compound & space group & theory & bulk modulus [GPa] \\
\hline
MoSiZr & Pnma, orthorhombic & DFT (r2SCAN) & 187 \\